Formula & Space group & System & Method & Result \\
\hline
WRh7 & Fm-3m & - & HSE06 hybrid DFT & lowest q = 0 optical phonon frequency ν$_{opt}$ (minus sign if imaginary) 90.91 cm⁻¹ \\
BaSrCu$_3$O$_5$ & No. 38 & - & r2SCAN meta-GGA & lowest q = 0 optical phonon frequency ν$_{opt}$ (minus sign if imaginary) 50.87 cm⁻¹ \\
Sc2RuNi & P4/mmm & at 10 GPa & r2SCAN meta-GGA & N(E) within ~0.2 eV of E$_F$ 0.374 states/eV per atom \\
ScGaAl$_2$N$_4$ & No. 160 & biaxially strained by +0.75% in the (0001) plane & SOGGA & volume per atom 11.7 Å³ per atom \\